Bi2Sc4O (100) (space group No. 139), 4.3 Å slab; DFT (PBEsol); electronic density of states near the Fermi level (within about 0.2 eV): 1.698 states/eV per atom
SnCl2 (space group C2/m), neutral Sn interstitial, 27-atom cell, Cl-rich; MACE-MPA-0 (machine-learned potential) (remark: doubtful: it includes the strain energy of another functional's geometry); defect formation energy: 5.1 eV
Zr6PtPd (space group I4/mmm), (100) surface, 11.7 Å film; r2SCAN meta-GGA; mean nearest-neighbour distance: 2.851 Å; slab thickness d between the centres of the outermost atoms: 9.411 Å; minimum distance between any two atoms: 2.701 Å
AgRh2Hf (space group No. 123); DFT-LDA; electronic density of states near the Fermi level (within about 0.4 eV): 0.853 states/eV per atom
Ca5Au4Ge (space group P4/mmm); PET-OMat-S (machine-learned potential); atomic volume: 24 Å³ per atom
Sn2Au3Ca2 (space group No. 12), neutral Sn(Au) defect (11-fold site), supercell size: 42 atoms; r2SCAN+SOC; electronic density of states near the Fermi level (within about 0.4 eV): 0.289 states/eV per atom
hexagonal close-packed Sn (10-11), 10.2 Å slab; HSE06 hybrid DFT; theoretical electronic band gap: 0.0 eV; vs expt.: bulk Sn (α): band gap = 0.0 eV (0 K, direct)
Fe2Hf3Si4 (space group C2/m), (010) surface, 7.8 Å film; HSE06 hybrid DFT; electronic density of states near the Fermi level (within about 0.2 eV): 0.301 states/eV per atom; spin polarization around the Fermi energy: -1.61 %; max. atomic spin moment m_s: 2.902 μ_B
Ga3In2As3Sb2 (space group No. 8), Te(As) defect (site 1 of 3), 1 of 9 replaced; r2SCAN+D3(BJ) (remark: doubtful); ΔE_sub: 0.4 eV
LaH2Br (space group C2/m); BEEF-vdW; atomic volume: 20 Å³ per atom
ordered AlP0.4Sb0.6 (space group No. 119); DFT (PBEsol); bulk modulus K: 64 GPa
Sc6As5Se (010) (space group No. 12), 17.2 Å slab; DFT-LDA; E_vac − E_F: 4.0 eV